Within PET-MAD-S 1.6+D3(BJ) (machine-learned potential), monoclinic BiScSb₂Se₂Te₄ (space group Pm) ((010) in-plane biaxial strain of +0.5%) (remark: without LO-TO splitting) is found to have an ω_max(Γ) of 227 cm^-1. monoclinic CuLuSe₂ (space group C2/m) was studied in DFT (PBEsol), where its Debye temperature from elastic constants equals 236.0 K. Within PET-OMat-S (machine-learned potential), cubic SnHf₃ (space group Pm3̄n) is found to have an incompressibility of 105 GPa. Within DFT (PBEsol), orthorhombic Sb₂SiO₅ (space group Cmc2₁) is found to have an average volume per atom of 13 Å3/atom. Within rVV10, monoclinic TiHfSe₄ (space group P2/m) is found to have an average volume per atom of 24 Å3/atom. tetragonal Sn₄CdS₅ (space group I4) was studied in SevenNet-l3i5 (machine-learned potential), where its average volume per atom equals 25 Å3/atom. Within DFT (PBEsol), monoclinic TiRb₂Cl₂I₄ (space group C2/m) (remark: doubtful) is found to have an average ε∞ of 5.567 and a mean long-wavelength refractive index of 2.360. Within r2SCAN+D3(BJ), cubic Ba₃AsBr₃ (space group Pm3̄m) (at the lattice parameters of Sr₃AsBr₃) is found to have a softest optical mode frequency at q = 0 (negative if unstable) of -37.57 cm^-1 and an optical birefringence (extraordinary minus ordinary) of 0.000. Within PET-OMat-S (machine-learned potential), monoclinic InPdAu₄ (space group C2/m) is found to have an incompressibility of 124 GPa. orthorhombic Hg₂ZnCdSTe₃ (space group Amm2) ((001) in-plane biaxial strain of -1.6%) was studied in r2SCAN meta-GGA, where its softest optical mode frequency at q = 0 (negative if unstable) equals 17.95 cm^-1. Within DFT (PBEsol), tetragonal TaZrSi (space group I4/mmm) is found to have a formation energy from the elements of -0.8 eV atom⁻¹. tetragonal MgBa₂Se₂I₂ (space group I4/mmm) was studied in SevenNet-0 (machine-learned potential), where its elastic tensor component C44 equals 7.09 GPa, its νH equals 0.334, its longitudinal sound velocity vl (polycrystalline) equals 2.989 km/s, its transverse elastic wave velocity in the polycrystal equals 1.492 km/s and its Debye temperature from elastic constants equals 151.4 K.